r²SCAN predicts that ordered TiGe0.5Si1.5 [C2221, No. 20] has an E_form of -0.47 eV per atom. HSEsol gives LaSc3C3 [R3c, No. 161] an E_form of -0.35 eV per atom. HSE06 predicts that Sb3O3(BO3) [P-1] has an E_form of -1.58 eV per atom. r²SCAN predicts that B22P4S3 [C2/m, No. 12] has an E_form of -0.32 eV per atom. r²SCAN predicts that Pr22ThOs7Tl4 [Cmc21, No. 36] has an E_form of -0.22 eV per atom. r²SCAN+rVV10 predicts that Hg2CdZnS4 [I-42m] has an E_form of -0.53 eV per atom. r²SCAN+rVV10 gives CsBa2I5 [P21/c, No. 14] an E_form of -2.04 eV per atom. r²SCAN predicts that Zr3AlB5 [R32, No. 155] has an E_form of -0.77 eV per atom. r²SCAN gives Fe3Ir2TeS12 [P21/m, No. 11] an E_form of -0.40 eV per atom. r²SCAN gives ScHfAl [P63/mmc, No. 194] an E_form of -0.27 eV per atom. r²SCAN predicts that GaSi2P [R3m, No. 160] has an E_form of -0.23 eV per atom. r²SCAN gives post-perovskite calcium titanium trioxide an E_form of -3.38 eV per atom. Experimentally, CaTiO3 (orthorhombic perovskite, Pnma) has a formation enthalpy of -1660.6 kJ/mol (298 K). r²SCAN gives thallium leucite (TlAlSi2O6) an E_form of -2.81 eV per atom. r²SCAN predicts that Sc2HfAu3 [Cmmm, No. 65] (no spin) has an E_form of -0.71 eV per atom. r²SCAN gives Sc3Mg7N2 [P63/mmc] an E_form of -0.74 eV per atom. r²SCAN gives Pd5CuHg3 [I4mm, No. 107] an E_form of -0.12 eV per atom. r²SCANh gives GaSiSb [P41212, No. 92] an E_form of -0.03 eV per atom. r²SCAN+rVV10 gives Cs2Cd7SnSe10 [C2/c, No. 15] an E_form of -0.85 eV per atom. r²SCAN predicts that Ca3InO [Pm-3m] has an E_form of -1.57 eV per atom. PBEsol predicts that HfTiAlN [P63mc] has an E_form of -1.20 eV per atom. r²SCAN gives MnFeSi4 [Cmce, No. 64] an E_form of -0.26 eV per atom. r²SCAN+rVV10 predicts that Cs2W3Mo3Se3S3 [P-6, No. 174] has an E_form of -0.80 eV per atom. r²SCAN gives NaLiB2C2 [P63/mmc, No. 194] an E_form of -0.28 eV per atom. r²SCAN gives BaYAlTiO6 [Cm, No. 8] an E_form of -3.44 eV per atom.